- IrF9 in P-3m1: PBE computed direct band gap 1.08 eV
- LiLaS2 in I-4m2: HSE06 volume per atom 22.0 Å^3/atom
- SrIrIn2 in Cmcm: r²SCAN net magnetization 0.00 μB per atom
- Ca2SBr2 in P-3m1: r2SCAN+rVV10 computed band-gap energy 3.81 eV
- Zr2TlN MAX phase: r2SCAN+rVV10 formation enthalpy -1.17 eV per atom
- EuSnF6 in Fm-3m: r²SCAN formation enthalpy -3.26 eV per atom
- Pb(OH)2 in Aea2: r2SCAN+rVV10 mass density 5.80 g/cm³, cohesive energy E_c 3.78 eV per atom; vs observed: Pb(OH)2 (phase not stated): density 5.69 g/cm³
- Ba2VWO6 in P1: r2SCAN+U mass density 7.36 g/cm³, energy above the lowest-energy combination of other phases 57 meV per atom
- Hf(SeO3)2 in P-3: PBE mass density 4.17 g/cm³, energy above the lowest-energy combination of other phases 23 meV per atom, cohesive energy E_c 5.04 eV per atom
- CsCo2O(BO3) in P-62c: r²SCAN formation enthalpy -1.70 eV per atom
- Ba3NiTa2O9 in P-3m1: PBEsol+DMFT at 600 K, paramagnetic largest unscreened (instantaneous) local moment along one axis within DMFT 1.92 μ_B, maximum single-axis long-lived local moment of the paramagnetic phase from DMFT 1.9 μ_B, PM-phase electronic gap within DMFT 3.7 eV
- Mn3O2(SO4)2 in P-1: r²SCAN maximum local magnetic moment 3.92 μ_B, magnetization 0.00 T, FM stabilisation energy against the most favourable competing order -8.3 meV per magnetic atom
- FeBrCl2 in Pnnm: r2SCAN+rVV10 formation enthalpy -0.95 eV per atom
- BaCd2I6 in P-3m1: HSE06+D3 formation enthalpy -1.05 eV per atom
- MgFeGaTe4 in Pm: r²SCAN formation enthalpy -0.39 eV per atom
- Rb2MgSiS4 in I-42m: r2SCAN+rVV10 integrated intensity of the strongest infrared band 827 km/mol per formula unit, summed intensity of all IR-active modes per unit volume 12.15 km/mol per Å³, IR intensity ratio I_max/ΣI 34 %, ω_max(Γ) without LO-TO splitting 510 cm^-1
- Co2O2(SO4)·3H2O in P-1: r2SCAN+rVV10 formation enthalpy -1.20 eV per atom
- tetragonal LaVO4 in I41/amd, element: Li: r²SCAN computed band gap after filling with lithium 0.89 eV
- AgAsP3Br in P2_1: HSE06 computed direct band gap 1.19 eV
- AgMnF3 in Pnma: r²SCAN mass density 5.44 g/cm³, energy above the lowest-energy combination of other phases 67 meV per atom, cohesive energy E_c 3.95 eV per atom
- Ba3Y2UO9 in P6_3/mmc: r²SCAN net magnetization 0.00 μB per atom
- LiMnO4·3H2O in P6_3mc: r2SCAN+rVV10 mass density 2.28 g/cm³, energy above the lowest-energy combination of other phases 43 meV per atom, cohesive energy E_c 3.87 eV per atom; vs observed: density 2.06 g/cm³
- Os8IrCu in R3m: PBE net magnetization 0.00 μB per atom
- TiRhAl in Pnma: r²SCAN volume per atom 14.7 Å^3/atom